Within HSE06, SrLi2Al3 (P6/mmm) is found to have a lowest q = 0 optical phonon frequency ν_opt (minus sign if imaginary) of 112.0 cm⁻¹.
Within PBEsol, tetragonal Mn3Nb2Ti (P4/mmm) (uniaxial [100] strain of +0.5%) is found to have a lowest q = 0 optical phonon frequency ν_opt (minus sign if imaginary) of 97.99 cm⁻¹.
Within r2SCAN+D3(BJ), monoclinic Zr2HfO6 (Cm) is found to have a lowest q = 0 optical phonon frequency ν_opt (minus sign if imaginary) of 100.7 cm⁻¹, a direction-averaged optical dielectric constant of 4.229 and a long-wavelength refractive index n_∞ averaged over polarisation directions of 2.056.
Within MACE-MPA-0 (machine-learned potential), tetragonal NbLaCa2O6 (I4/m) is found to have a lowest q = 0 optical phonon frequency ν_opt (minus sign if imaginary) of -192.1 cm⁻¹.